DFT results

the homogeneous gas reaction in which Ti(CH3)Br3 and Al(CH3)3 swap ligands to yield Ti(CH3)2Br2 and Al(CH3)2Br was studied in ωB97X-D3(BJ), where its ΔSTS (298 K, 1 bar, singlet, step 1 of 2, vs. separated reactants) equals -181.3 J/(mol K) and its zero-point part of the activation enthalpy with respect to the separated reactants in step 1 of the 2-step singlet mechanism equals 5.4 kJ/mol. Within ωB97X-D3(BJ), the homogeneous gas reaction in which ReF6 and BCl3 swap ligands to yield ReClF5 and BCl2F is found to have a transition-state entropy at 298 K and 1 bar (relative to the separated reactants, doublet path, step 1 of 2) of -167.0 J/(mol K) and a zero-point contribution to the transition-state enthalpy (relative to the separated reactants, doublet path, step 1 of 2) of 6.0 kJ/mol. Within ωB97X-D3(BJ) (ωB97X-V for some structures), the gas-phase conversion of W(NH2)3Cl3 to W(NH2)4Cl2 via protonolysis by NH3 with release of HCl is found to have a ΔSTS (298 K, 1 bar, singlet, step 1 of 2, vs. separated reactants) of -150.5 J/(mol K) and a zero-point part of the activation enthalpy with respect to the separated reactants in step 1 of the 2-step singlet mechanism of 9.1 kJ/mol. the gas-phase oxidative addition Ru(CH3)Cp(CO) + CH4 → RuH(CH3)2Cp(CO) was studied in ωB97X-D3(BJ), where its ΔSTS (298 K, 1 bar, singlet, step 2 of 2, vs. separated reactants) equals -157.4 J/(mol K) and its zero-point part of the activation enthalpy with respect to the separated reactants in step 2 of the 2-step singlet mechanism equals 5.6 kJ/mol.